Q: What does DFT (r2SCAN) give for the (101) surface of chalcopyrite AgInS2 (I-42d) (ending in Ag over S, from the bulk band edges)?
A: The EA is 5.0 eV.